Calculated properties

formula	symmetry	system	method	remark	result	measured
potassium platinum sulfide (K2Pt3S4)	Fddd, no. 70	-	r²SCAN	-	net moment 0.00 μB/atom	-
Hf3GeO8	P2	-	GGA-PBE	-	energy of formation -2.94 eV/atom	-
Gd-Pt-Au-Bi compound Gd3Pt2AuBi3	P3m1, no. 156	-	r²SCAN	-	bulk modulus 84 GPa	-
lanthanum manganese nickel germanide (LaMnNiGe2)	I-4m2, no. 119	-	r²SCAN	-	energy of formation -0.67 eV/atom	-
Sr2PtGeO6	Fm-3m	-	r²SCAN	-	density 7.60 g/cm³; energy above competing phases 131 meV/atom; cohesive energy 4.99 eV/atom	-
SrBiO2I	C2/m	-	r2SCAN+rVV10	-	net moment 0.00 μB/atom	-
Ta-V-W compound TaVW2	Immm, no. 71	-	r²SCAN	-	density 15.86 g/cm³; cohesive energy 7.20 eV/atom; states at Fermi level 0.86 per eV per atom	-
CsNaCuSb	Pbcm	-	r²SCAN	-	volume 32.4 Å³/atom	-
AcMnAsO	P4/nmm	-	r²SCAN	-	net moment 0.00 μB/atom	-
manganese fluoride (Mn2F5)	C2/m, no. 12	-	r2SCAN+U	-	density 3.28 g/cm³	Mn2F5 (phase not stated): density = 3.93 g/cm³ (powder, X-ray density from the cell, X-ray diffraction)
calcium cadmium antimonide (CaCdSb2)	Pnma, no. 62	-	r2SCAN+rVV10	-	net moment 0.00 μB/atom	-
cesium strontium iodide (CsSrI3)	Cmcm, no. 63	-	HSE	-	theoretical least direct gap 4.90 eV	-
delafossite cuprous chromite	-	-	r²SCAN	-	lead of parallel spins with both orders on one structure -26.5 meV per magnetic atom; change of the lead of parallel spins for each 1% more volume 5.28 meV per magnetic atom; excess volume of parallel spins over the opposed order 1.11 %; size of the moments with parallel spins over that in the opposed order 1.02; size of the change in the lead of parallel spins for 1% more volume 5.28 meV per magnetic atom; size of the change of volume that would bring the two orders level 3.2 %	-
melilite-type CuBa2Ge2O7	-	-	r²SCAN	-	energy of formation -2.18 eV/atom	-
scandium tungsten rhenium boride (ScW2Re2B5)	Cmcm, no. 63	-	r²SCAN	-	shear modulus 188 GPa; Young's modulus 470 GPa	-
potassium iron fluoride (K3Fe2F7)	I4/mmm, no. 139	-	r²SCAN	-	largest atomic moment 3.41 μB; magnetisation 0.00 T	-
tantalum cobalt silicide (Ta2Co3Si)	P63/mmc, no. 194	-	r²SCAN	-	energy of formation -0.40 eV/atom	-
neptunium nickel silicide (NpNiSi)	Pnma, no. 62	-	r²SCAN	-	net moment 0.00 μB/atom	-
sodium europium titanium oxide (NaEuTi2O6)	Pmc21, no. 26	-	r²SCAN	-	theoretical band gap 0.56 eV	-
FeCuGe2O6	C2/c, no. 15	-	r²SCAN	-	density 5.22 g/cm³; energy above competing phases 102 meV/atom; cohesive energy 4.82 eV/atom	-
cesium iron oxide (CsFeO2)	Ima2, no. 46	transition: Néel	r2SCAN+rVV10 fit to orders, mean field	-	mean-field Néel temperature by the fit to orders 1979 K	-
sodium chromium fluoride (Na2CrF4)	P21/c, no. 14	-	r2SCAN+U	the magnetic order is undecided	net moment 0.57 μB/atom	-
uranium platinum phosphide (U3PtP3)	R3m, no. 160	-	r²SCAN	-	volume 21.7 Å³/atom	-
Y-Re-Al compound YRe4Al8	I4/mmm, no. 139	-	r²SCAN	-	volume 16.2 Å³/atom	-